DFT results

compound  system  method  remark  ΔE_seg, most stable site, referenced to the like site in bulk RuAl (negative for binding) [eV]
nickel on the Al sublattice at the Σ3 (112)[1-10] symmetric tilt grain boundary in RuAl with the CsCl structure  segregant areal density 1.15 nm^-2  r2SCAN  not checked against measurements; a lower, rearranged form isn't counted  -0.23